We ran HSE06-D3(BJ)//r2SCAN+rVV10 on the reaction NH2* + H2O2 → OOH* + NH3 (surface group's replacement) on GaN(10-10) passivated with one NH2 group per top-layer Ga and one H atom per top-layer N (periodic cell with a 0.99 nm² cross section) (remark: not checked against measurements) and found that its activation barrier (from the adsorbed state) is 0.92 eV, its transition-state energy (relative to the separated reactants) is 0.08 eV and its reverse barrier (from an intermediate) is 0.31 eV.
We ran HSE06 on the complex formed by Al substituting for Sn and In substituting for Sn in tetragonal rutile SnO2 (most stable geometry for each charge state) (remark: not checked against measurements) and found that its relaxation volume (charge -1, Fermi level at the valence band top) is -2.4 Å³ and its relaxation volume (charge -1, Fermi level at the conduction band bottom) is -11.2 Å³.
When the reaction Y(HCOO)2* + F* + HCOOH(g) → Y(HCOO)3* + HF(g) at a top Y atom (originally bonded to 3 O and 3 F) on fluorinated Y2O3(111) surface of the bixbyite phase at a F coverage of 3.1 nm⁻² (lateral cell area of 1.94 nm²) is calculated with RPBE//r2SCAN+rVV10 (remark: not checked against measurements; a state may be metastable), the reaction energy of the ligand's uptake is 0.57 eV.
We ran HSE06 ΔSCF on a Hf atom (bonded to 6 O at 2.04 to 2.17 Å; 2.1 Å from the defect's centre; 1.6 Å into the monoclinic HfO2 from the interface) at an O vacancy (charge +2; 0.7 Å into the monoclinic HfO2 from the interface) in a stack of monoclinic HfO2(001)/amorphous SiO2 stack (remark: atoms' shifts narrowly missed their lab check; one small model of the interface; the frozen core made Hf's shifts 21% too large in test molecules) and found that its core-level Hf 4f binding-energy shift (relative to the same atom without the defect) is 1.25 eV.